Computed values

A neutral Sn vacancy (next to 4 Ge) in SnGe4Si (P1) (24-atom cell) was studied in MGGAC, where its density of states within about 0.4 eV of the Fermi level equals 0.123 states/eV per atom.
La5NiTe2 (Pbam) was studied in hybrid DFT (HSE06), where its density of states within about 0.4 eV of the Fermi level equals 0.929 states/eV per atom.
Within r2SCAN+rVV10, SiSn (Fmmm) is found to have a density of states within about 0.4 eV of the Fermi level of 0.107 states/eV per atom.
Within r2SCAN+SOC, a neutral Vac_Se center (site 1 of 3) in La8As3Se5 (R-3m) (32-atom supercell) is found to have a density of states within about 0.4 eV of the Fermi level of 0.502 states/eV per atom.
V4InAlC2 (P-6m2) was studied in hybrid DFT (HSE06), where its density of states within about 0.4 eV of the Fermi level equals 0.443 states/eV per atom.
CaMg2InO (P4/mmm) was studied in DFT-PBEsol, where its density of states within about 0.4 eV of the Fermi level equals 0.327 states/eV per atom, its highest zone-centre vibration of the computed cell equals 342.0 cm⁻¹, its shear modulus (Hill average) equals 32.26 GPa, its Young's modulus (Hill average) equals 82.64 GPa and its Poisson's ratio (Hill average) equals 0.281.
Within vdW-DF2, a neutral Vac_Ba center (site 1 of 2) in Ba3ScTi2O9 (P-3m1) (30-atom supercell) (remark: doubtful: a missing or small moment may come from starting with too little spin, or none) is found to have a density of states within about 0.4 eV of the Fermi level of 0.663 states/eV per atom, a net spin moment of the cell of 0.004 μB and a largest spin moment on one atom of 0.001 μB.
A neutral C interstitial in HfAs (R3m) (28-atom cell) was studied in r2SCAN+SOC, where its density of states within about 0.4 eV of the Fermi level equals 0.269 states/eV per atom.
Within DFT (r2SCAN), a neutral Ir_Rh center in MgIrRhAl (F-43m) (32-atom supercell) is found to have a density of states within about 0.4 eV of the Fermi level of 0.287 states/eV per atom.
Within HSE03, 1T-NbS2 (P-3m1) is found to have a density of states within about 0.4 eV of the Fermi level of 0.472 states/eV per atom.
Zn substituting for Pd (site 3 of 4) in Pd20Te7 (R-3) (1 in 20) was studied in SG4, where its density of states within about 0.4 eV of the Fermi level equals 0.438 states/eV per atom.
Within DFT (r2SCAN), a neutral In_Ni center (site 1 of 2) in Co3Ni3In2 (Amm2) (32-atom supercell) is found to have a density of states within about 0.4 eV of the Fermi level of 0.811 states/eV per atom, a spin polarisation near the Fermi level of -51.44 % and a largest spin moment on one atom of 1.944 μB.
Within r2SCAN+rVV10, Mo5RuPtAl (Pmm2) is found to have a density of states within about 0.4 eV of the Fermi level of 0.576 states/eV per atom.
Fe2Pt3Ni3 (I4122) was studied in DFT (r2SCAN), where its density of states within about 0.4 eV of the Fermi level equals 0.634 states/eV per atom, its spin polarisation near the Fermi level equals -57.55 % and its largest spin moment on one atom equals 3.426 μB.
ScSi (Pnma) was studied in DFT (r2SCAN), where its density of states within about 0.4 eV of the Fermi level equals 0.470 states/eV per atom.
Within DFT (LDA), a neutral Vac_N center in rock-salt ScN (32-atom supercell) is found to have a density of states within about 0.4 eV of the Fermi level of 0.151 states/eV per atom.
Within vdW-DF3-opt2, D024 TiPd3 (remark: doubtful: the average over energy may be far from the value at the Fermi level itself, and can even change the other way) is found to have a density of states within about 0.4 eV of the Fermi level of 0.524 states/eV per atom.
NbIr (Pmma) was studied in TM, where its density of states within about 0.4 eV of the Fermi level equals 0.864 states/eV per atom.
Within DFT (r2SCAN), Zr substituting for Ti in Ti2Nb3Ge3 (P63/mcm) (1 in 8) is found to have a density of states within about 0.4 eV of the Fermi level of 0.834 states/eV per atom.
CeCd3 (I4/mmm) was studied in DFT (r2SCAN), where its density of states within about 0.4 eV of the Fermi level equals 0.648 states/eV per atom, its spin polarisation near the Fermi level equals 44.62 % and its largest spin moment on one atom equals 0.985 μB.
Within hybrid DFT (HSE06), PtPd3Bi8 (R-3) is found to have a density of states within about 0.4 eV of the Fermi level of 0.349 states/eV per atom.
ScZrRu2 (Fm-3m) was studied in LAK (remark: doubtful: the average over energy may be far from the value at the Fermi level itself, and can even change the other way), where its density of states within about 0.4 eV of the Fermi level equals 0.443 states/eV per atom.
Within DFT-PBEsol, a Ga_Mn center in MnCo2Al (Fm-3m) (1 of 8 replaced) is found to have a density of states within about 0.4 eV of the Fermi level of 0.689 states/eV per atom, a spin polarisation near the Fermi level of 62.18 %, a net spin moment of the cell of 28.11 μB and a largest spin moment on one atom of 2.683 μB.
Within DFT-PBEsol, a neutral Mg interstitial in MgZr3 (Pmmn) (32-atom cell) is found to have a density of states within about 0.4 eV of the Fermi level of 1.011 states/eV per atom.